DFT-HSE06 predicts that AuPd2NiSn2 (P3m1) has a volume of 16 Å³ per atom.
DFT-r2SCAN predicts that Sn<sub>6</sub>GeSi<sub>3</sub> (R3m, No. 160) ((0001) biaxial strain, ε = +1.5%) has a lattice constant a of 4.404 Å, a lattice constant c of 53.19 Å, a density of 4.847 g/cm³, a mean distance to the nearest neighbour of 2.622 Å, a shortest distance from Si to its first shell of neighbours of 2.409 Å and a longest distance from Si to its first shell of neighbours of 2.670 Å.
HSE06+D3(BJ) predicts that Mo<sub>2</sub>NbSe<sub>4</sub>Te<sub>2</sub> (P-6m2, No. 187) has a density of states within about 0.2 eV of the Fermi level of 0.110 states/eV per atom, a spin polarisation near the Fermi level of -15.04 % and a largest spin moment on one atom of 0.400 μB.
DFT-r2SCAN gives SnPb3SSe3 (I4mm) a volume of 29 Å³ per atom.